Formula & Space group & Case & Functional & Remark & γ_surf [J/m²] \\
\hline
(100)-oriented trinickel silicide surface & I4/mmm & 3.5 Å film & r2SCAN+rVV10 & - & 2.56 \\
(111)-oriented BiCs2F6 surface & Fm-3m & 5.4 Å film & HSE & doubtful: it includes the strain energy of another functional's geometry & 0.05 \\
(100)-oriented ThP2S6 surface & P42/m & 13.9 Å film & r2SCAN+SOC & - & 0.30 \\
(10-10)-oriented Ga2Co2Ge surface & P-3m1 & 3.4 Å film & HISS+SOC & doubtful: it includes the strain energy of another functional's geometry & 1.80 \\
(110)-oriented SnIn2S surface & I-42d & 8.8 Å film & r2SCAN+D3(BJ)-ATM & - & 0.49 \\
(110)-oriented AgAu8 surface & I4/mmm & 18.3 Å film & HSE & doubtful: it includes the strain energy of another functional's geometry & 0.92 \\
(100)-oriented PdTa5 surface & Cmmm & 9.2 Å film & EAM (force field) & - & 1.82 \\
(111)-oriented vacancy-ordered double perovskite cesium hafnium bromide surface & Fm-3m & 18.7 Å film & GGA-PBEsol & - & 0.06 \\
MgAuIn & F-43m & (110) surface, 11.4 Å film & HSE & doubtful: it includes the strain energy of another functional's geometry & 0.82 \\
(101)-oriented Rh2BaGe2 surface & I4/mmm & 3.9 Å film & GGA-PBEsol & - & 1.32 \\
(110)-oriented ordered Ga0.5Al0.5Sb surface & I-42d & 4.3 Å film & r²SCAN & - & 0.50 \\
(001)-oriented PdLa2As surface & Cmcm & 8.7 Å film & HSEsol & doubtful: it includes the strain energy of another functional's geometry & 1.19 \\
(100)-oriented FeInCu2Se4 surface & I-42m & 11.3 Å film & PET-OMat-S (machine-learned potential) & - & 0.55 \\
(110)-oriented RuTa2 surface & P4/mmm & 4.5 Å film & LDA & doubtful: it includes the strain energy of another functional's geometry & 2.71 \\
(11-20)-oriented SrLiP surface & P-6m2 & 6.4 Å film & SevenNet-0 (machine-learned potential) & - & 0.83 \\
FeNbGe2 & P4/nmm & (100) surface, 5.4 Å film & r²SCAN & doubtful & 1.97 \\
(100)-oriented YMg5Ca2 surface & I4/mmm & 5.3 Å film & LDA & doubtful: it includes the strain energy of another functional's geometry & 0.76 \\
UIr3 & Pm-3m & (111) surface, 6.9 Å film & r²SCAN & - & 2.27 \\
(010)-oriented WYN3 surface & C2/m & 7.1 Å film & SevenNet-0 (machine-learned potential) & - & 0.95 \\
(100)-oriented CuSr2O2ClI surface & I4mm & 5.9 Å film & SevenNet-l3i5 (machine-learned potential) & - & 0.71 \\
(10-10)-oriented InIrHf surface & P-62m & 22.1 Å film & HSEsol & doubtful: it includes the strain energy of another functional's geometry & 2.18 \\
(110)-oriented Ga2YLa surface & P4/mmm & 10.2 Å film & HSE & doubtful: it includes the strain energy of another functional's geometry & 1.00 \\
(10-10)-oriented Sn2Ni2ScLa surface & P-3m1 & 11.5 Å film & r²SCAN & - & 1.65 \\
MgAuZn2 & I4/mmm & (100) surface, 4.0 Å film & vdW-DF2 & doubtful: it includes the strain energy of another functional's geometry & 0.84 \\
(001)-oriented AuCsTe2Se surface & C2/c & 11.4 Å film & HSE & - & 0.07 \\
(11-20)-oriented calcium nitride surface & P-3m1 & 9.6 Å film & WC & doubtful: it includes the strain energy of another functional's geometry & 1.14 \\
Pd6AlSn2 & P-62m & (10-10) surface, 12.1 Å film & SevenNet-0 (machine-learned potential) & - & 1.03 \\
(100)-oriented Pd7Ti surface & I4/mmm & 7.7 Å film & GGA-PBEsol & - & 2.02 \\
(110)-oriented CdAg2SiSe2Te2 surface & Fmm2 & 15.1 Å film & HSE & - & 0.29 \\
LaZrNi2Ge2 & P-3m1 & (11-20) surface, 4.2 Å film & PET-OMat-S (machine-learned potential) & - & 1.38 \\
(110)-oriented NiCo2Fe2 surface & I4mm & 5.2 Å film & EAM (force field) & - & 1.84 \\
Rh2CuAl3 & P4/mmm & (110) surface, 8.3 Å film & GGA-PBEsol & - & 1.83 \\